| Compound | Space group | System | Method | Result |
|---|---|---|---|---|
| Cd2MgS3 | No. 8 | - | PBE0@PBE | calculated Eg 3.4 eV |
| GeNa2O4Zn(010) | No. 12 | 6.1-Å-thick slab | DFT-PBE | electron affinity χ 2.9 eV |